Calculations on Be7B2Se10 in C2 with r²SCAN yield a formation energy of -0.69 eV/atom.